Compound & Space group & Case & Theory & Remark & Substitution energy [eV] \\
\hline
Ca1 O2 Zn1 & Pnma & Bi incorporated on the Ca sublattice (BiCa), on 1 of 8 sublattice sites & SevenNet-0 (machine-learned potential) & - & 5.15 \\
Ag2 In2 S6 Si1 & Cc & Ga incorporated on the Si sublattice (GaSi), on 1 of 4 sublattice sites & r2SCAN+D3(BJ)-ATM & doubtful: it includes the strain energy of another functional's geometry & 1.35 \\